Simulation summary

triclinic Li6CuB4O10 (P1), neutral Cu-on-B antisite defect (site 2 of 4), simulation box of 42 atoms by PBEsol+DMFT (remark: doubtful: the result may have an error that comes from the set-up or the analysis) → largest persistent d-electron local moment in the paramagnet 0.826 μB, instantaneous d-shell moment (maximum over sites) 0.921 μB
Hf3Co2Li3 (P-62m) by PBEsol+DMFT → largest persistent d-electron local moment in the paramagnet 0.108 μB, instantaneous d-shell moment (maximum over sites) 1.414 μB, mass enhancement factor 1.106
cubic RhCo7 (Fm-3m, no. 225) by PBEsol+DMFT → largest persistent d-electron local moment in the paramagnet 0.896 μB, instantaneous d-shell moment (maximum over sites) 1.656 μB
Hf2NbVN4 (Cm), (010) surface, 4.7 Å film by PBEsol+DMFT → largest persistent d-electron local moment in the paramagnet 0.463 μB, instantaneous d-shell moment (maximum over sites) 1.776 μB, mass enhancement factor 1.235
Sr3NbTi2O9 (Cmmm), neutral O vacancy (site 4 of 4), 30-atom cell by PBEsol+DMFT → largest persistent d-electron local moment in the paramagnet 0.495 μB, instantaneous d-shell moment (maximum over sites) 1.555 μB
chalcopyrite ZnSnP2 (I-42d), Mo substituting for Zn, 1 in 8 by PBEsol+DMFT → largest persistent d-electron local moment in the paramagnet 0.131 μB, instantaneous d-shell moment (maximum over sites) 1.626 μB
monoclinic WV3SeTe7 (Cm, no. 8) by PBEsol+DMFT → largest persistent d-electron local moment in the paramagnet 0.779 μB, instantaneous d-shell moment (maximum over sites) 2.003 μB
K2MnI5 (I4mm), (100) surface, 12.5 Å film by PBEsol+DMFT → largest persistent d-electron local moment in the paramagnet 4.395 μB, instantaneous d-shell moment (maximum over sites) 4.467 μB
triclinic NbVS6 (P-1, no. 2) by PBEsol+DMFT → largest persistent d-electron local moment in the paramagnet 0.237 μB, instantaneous d-shell moment (maximum over sites) 1.767 μB
orthorhombic Co2Al (Cmmm, no. 65), (100) facet, 6.0 Å film by PBEsol+DMFT → largest persistent d-electron local moment in the paramagnet 1.337 μB, instantaneous d-shell moment (maximum over sites) 1.776 μB, mass enhancement factor 2.859
tetragonal CrTi3C2N2 (P4mm, no. 99), neutral Cr vacancy (VCr), 32-atom cell by PBEsol+DMFT → largest persistent d-electron local moment in the paramagnet 2.360 μB, instantaneous d-shell moment (maximum over sites) 2.749 μB
Co8Si (I4/mmm) by PBEsol+DMFT → largest persistent d-electron local moment in the paramagnet 0.678 μB, instantaneous d-shell moment (maximum over sites) 1.576 μB